crystal & case & method & remark & log10 of the forward rate constant in s⁻¹ at 200 °C & log10 of the forward rate constant in s⁻¹ at 300 °C & log10 of the forward rate constant in s⁻¹ at 400 °C \\
\hline
*RhCl(CO)2 → *Rh(CO)2 + *Cl on Rh(211) predosed with silicon to 3.7 atoms nm⁻² & A = 1.07 nm² & harmonic transition-state theory on rev-vdW-DF2 & this method missed its lab check on clean surfaces' barriers; a bond is so stretched that an adsorbate may be little more than its pieces; a ligand is bound by another atom than usual; an adsorbed state may be short-lived; it may split as it lands; no saddle, as the path falls straight to the products; may be too fast, as any rise to the separated fragments isn't counted & 12.3 & 12.2 & 12.2 \\
H elimination from adsorbed Ir(hfac)(CO)2, Ir(hfac)(CO)2* → Ir(CF3C(O)CC(CF3)O)(CO)2* + H*, on Ir(111) at a C2H5 precoverage of 4.3 nm⁻² & 1.61 nm² cell, hfac: hexafluoroacetylacetonate & harmonic transition-state theory on optB88-vdW//rev-vdW-DF2 & the same calculation in rev-vdW-DF2 missed its lab check on clean surfaces' barriers; the barrier may be too high, as the path starts above the reactants' lowest state; may be too fast, as any rise to the separated fragments isn't counted & -3.9 & -1.0 & 1.1 \\
reaction Ru(dmbd)(CO)3* → Ru(dmbd)(CO)2* + CO* on Ru(0001) precovered with 3.8 CO per nm² & 1.59 nm² cell, dmbd: 2,3-dimethylbutadiene & harmonic transition-state theory on rev-vdW-DF2 & this method missed its lab check on clean surfaces' barriers; a ligand is bound by another atom than usual; an adsorbed state may be short-lived; may be too fast, as any rise to the separated fragments isn't counted & 8.5 & 9.3 & 9.8 \\